Simulation summary

## MoO3 (Pna21), at 600 K
DFT-r2SCAN results
lattice thermal conductivity (kL): 2.9 W m⁻¹ K⁻¹
isotopically pure lattice thermal conductivity: 2.9 W m⁻¹ K⁻¹
polycrystalline lattice thermal conductivity (100 nm grain size): 2.8 W m⁻¹ K⁻¹
phonon thermal diffusivity: 1.1 mm²/s
isochoric volumetric heat capacity: 2.75 MJ/(m³ K)
specific-heat-weighted anharmonic phonon linewidth in percent of frequency: 5.0